First-principles data

When Se_{S}⁰ (site 2 of 3) in ordered ZnS₀.₅Se₀.₅ in P1, no. 1 (36-atom cell, chemical potentials of the pure elements) is calculated with DFT-r2SCAN, the defect formation energy is 0.27 eV.

We ran DFT-r2SCAN on V_{In}⁰ in indium titanate (In₂TiO₅) in Cmcm, no. 63 (48-atom cell, chemical potentials of the pure elements) and found that its defect formation energy is 9.00 eV.

We ran DFT-r2SCAN on a neutral Ni-on-W antisite in WMoRuNi in Pmmm (32-atom cell, from the pure elements) and found that its defect formation energy is 0.49 eV.

We ran DFT-PBEsol on Ag_{Au}⁰ (next to 4 Ag and 8 Au) in Au₂Ag in I4₁/amd, no. 141 (Au-rich limit, 24-atom supercell) and found that its defect formation energy is 0.08 eV.

We ran DFT-PBEsol on Si_{Ge}⁰ (site 5 of 7) in ordered Ge₁.₇₅Si₀.₂₅C in P3m1, no. 156 (36-atom cell, chemical potentials of the pure elements) and found that its defect formation energy is -0.57 eV.

When a neutral P vacancy (next to 3 Al and 1 In) in InAl5P2Sb4 in P1 (36-atom cell, from the pure elements) is calculated with DFT-HSE06 (remark: doubtful: it includes the strain energy of another functional's geometry), the defect formation energy is 3.52 eV.

When a neutral Si vacancy (site 5 of 7) in Ge2Si7C in R3m (30-atom cell, from the pure elements) is calculated with DFT-HSE06 (remark: doubtful: it includes the strain energy of another functional's geometry), the defect formation energy is 1.76 eV.

When V_{Ba}⁰ in BaAu₂SiSe₄ in I222, no. 23 (32-atom cell, chemical potentials of the pure elements) is calculated with DFT-PBEsol, the defect formation energy is 5.43 eV.

We ran DFT-r2SCAN on V_{As}⁰ (site 2 of 5) in InAl₅As₅Sb in Cm, no. 8 (36-atom cell, chemical potentials of the pure elements) (remark: doubtful) and found that its defect formation energy is 3.77 eV.

When a neutral N interstitial in Ta5Cu4Ge4 in P-1 (26-atom cell, from the pure elements) is calculated with DFT-r2SCAN, the defect formation energy is -0.39 eV.

When Te_{Se}⁰ (site 3 of 3) in Pb₆Se₅Te in Pmmm, no. 47 (24-atom cell, chemical potentials of the pure elements) is calculated with MACE-MPA-0 (machine-learned potential), the defect formation energy is 0.30 eV.

When a neutral O interstitial in Sc6MnAs2 in P-62m (27-atom cell, from the pure elements) is calculated with DFT-HSE06 (remark: doubtful: it includes the strain energy of another functional's geometry), the defect formation energy is -5.11 eV.